Calculated properties

- SiO2 [P1, no. 1]: MACE-MPA-0 (machine-learned potential) relative energy E_rel (reference: C2 structure) 0.00 meV/atom
- HfTi [R-3m]: PET-OMAD-S (machine-learned potential) relative energy E_rel (reference: C2 structure) 75.99 meV/atom
- BAlN2 [P-4m2]: SevenNet-0 (machine-learned potential) relative energy E_rel (reference: C2 structure) 105.0 meV/atom
- MgZnO2 [P3m1, no. 156]: DFT-PBEsol relative energy E_rel (reference: C2 structure) -15.56 meV/atom
- 3C-SiC [F-43m]: rSCAN (remark: doubtful: it includes the strain energy of another functional's geometry) relative energy E_rel (reference: C2 structure) -818.8 meV/atom